{"formula": "otherwise hydrogen-terminated Si(001) 2x1 surface with non-rebonded SB-type steps", "case": "reaction GeCl2(g) → GeCl2* (addition to dangling bonds; the Ge atom bridges the two sites) at two neighbouring atoms of a step's edge (bare Si and bare Si), 4.73 nm² supercell", "xc": "r2SCAN+rVV10", "remark": "this method missed its lab check on barriers; a spin crossing wasn't calculated; no saddle was found; the barrier from the intact adsorbed state is unknown", "activation barrier (from the start of the path) [eV]": 0.00}